First-principles data

DFT-r2SCAN run on Cu5Al (P3m1) finished: density of states within about 0.4 eV of the Fermi level = 0.294 states/eV per atom
DFT-HSE06 run on Ba5Ga (P4/mmm), Sr substituting for Ba (site 2 of 3), 1 in 20 finished: density of states within about 0.4 eV of the Fermi level = 1.157 states/eV per atom
OFR2 run on cubic intermetallic Nb6FeRh (No. 200) finished: density of states within about 0.4 eV of the Fermi level = 0.833 states/eV per atom
DFT-r2SCAN run on rhombohedral niobium vanadium tungsten carbide Nb2VWC3 (No. 160) finished: density of states within about 0.4 eV of the Fermi level = 0.388 states/eV per atom
r2SCAN+D3(BJ) run on trigonal hafnium titanium telluride HfTi4Te10 (No. 164), neutral Ti vacancy (V_{Ti}) (site 1 of 2), cell size N_atoms = 45 finished: density of states within about 0.4 eV of the Fermi level = 0.481 states/eV per atom
MS0 run on tetragonal intermetallic MgWPt2 (No. 123) finished: density of states within about 0.4 eV of the Fermi level = 0.483 states/eV per atom
DFT-HSE06 run on Cu3Sn2Bi (P63/mmc), In substituting for Sn, 1 in 12 finished: density of states within about 0.4 eV of the Fermi level = 0.335 states/eV per atom
r2SCAN+rVV10 run on ZrNiSi (Pnma), neutral Ni interstitial, 24-atom cell (remark: doubtful: the average over energy may be far from the value at the Fermi level itself, and can even change the other way) finished: density of states within about 0.4 eV of the Fermi level = 0.480 states/eV per atom
DFT (LDA) run on Sc2CrC2 (C2/m) finished: density of states within about 0.4 eV of the Fermi level = 0.619 states/eV per atom
DFT-PBEsol run on Si4C (C2/m), neutral Si vacancy (site 2 of 4), 30-atom cell finished: density of states within about 0.4 eV of the Fermi level = 0.265 states/eV per atom
DFT-HSE06 run on orthorhombic calcium copper oxide Ca2CuO3 (No. 71), S incorporated on the O sublattice (S_{O}) (next to 2 Cu), 1 of 15 replaced finished: density of states within about 0.4 eV of the Fermi level = 0.103 states/eV per atom
WC run on monoclinic Sn2PN3 (No. 4) finished: density of states within about 0.4 eV of the Fermi level = 0.144 states/eV per atom
DFT-r2SCAN run on monoclinic tantalum vanadium carbide TaV5C6 (No. 12), neutral vanadium vacancy (Vac_{V}) (site 3 of 3), cell size N_atoms = 36 finished: density of states within about 0.4 eV of the Fermi level = 0.456 states/eV per atom
DFT-r2SCAN run on tetragonal intermetallic NbCr2Pd9 (No. 123) finished: density of states within about 0.4 eV of the Fermi level = 0.797 states/eV per atom, spin polarisation near the Fermi level = 45.78 %, largest spin moment on one atom = 3.488 μB
DFT-PBEsol run on trigonal hafnium vanadium nitride Hf2VN3 (No. 164), Ti incorporated on the vanadium sublattice (Ti_{V}), 1 of 4 replaced (remark: doubtful) finished: density of states within about 0.4 eV of the Fermi level = 0.444 states/eV per atom
DFT-r2SCAN run on tetragonal intermetallic MgLa2Pt3Sn4 (No. 115), neutral antisite Mg on the Sn sublattice (Mg_{Sn}) (site 3 of 3), cell size N_atoms = 30 finished: density of states within about 0.4 eV of the Fermi level = 0.427 states/eV per atom
optB88-vdW run on monoclinic MgPd7Sb2As2 (No. 12) finished: density of states within about 0.4 eV of the Fermi level = 0.449 states/eV per atom
MS-B86bl run on HfUN2 (P4/mmm) finished: density of states within about 0.4 eV of the Fermi level = 0.853 states/eV per atom, energy of mixing from UN and HfN in the Fm-3m structure = -12.20 meV/atom
DFT (LDA) run on hexagonal SrRh6Sb3As (No. 187), Ni incorporated on the Rh sublattice (Ni_{Rh}) (11-fold site), 1 of 18 replaced finished: density of states within about 0.4 eV of the Fermi level = 0.483 states/eV per atom
r2SCAN+SOC run on trigonal intermetallic Y3IrPd2Al3 (No. 157), Pt incorporated on the Pd sublattice (Pt_{Pd}), 1 of 6 replaced finished: density of states within about 0.4 eV of the Fermi level = 0.639 states/eV per atom
r2SCAN+rVV10 run on tetragonal intermetallic Ti5Co3 (No. 123), Pd incorporated on the Co sublattice (Pd_{Co}) (13-fold site), 1 of 12 replaced finished: density of states within about 0.4 eV of the Fermi level = 0.767 states/eV per atom, spin polarisation near the Fermi level = 16.42 %, net spin moment of the cell = 7.418 μB, largest spin moment on one atom = 1.423 μB
DFT-r2SCAN run on triclinic intermetallic MgCu3Zn9 (No. 2), neutral Cu vacancy (V_{Cu}) (next to 2 Cu and 8 Zn), cell size N_atoms = 26 finished: density of states within about 0.4 eV of the Fermi level = 0.245 states/eV per atom
DFT-r2SCAN run on tetragonal intermetallic V3Pd2 (No. 139), neutral vanadium vacancy (Vac_{V}) (13-fold site), cell size N_atoms = 25 finished: density of states within about 0.4 eV of the Fermi level = 0.911 states/eV per atom
PBEsol+SOC run on FeSi2 (P4/mmm), Co substituting for Fe, 25% Co finished: density of states within about 0.4 eV of the Fermi level = 0.439 states/eV per atom, net spin moment of the cell = 0.930 μB, largest spin moment on one atom = 0.389 μB, largest orbital moment on one atom, in size = 0.014 μB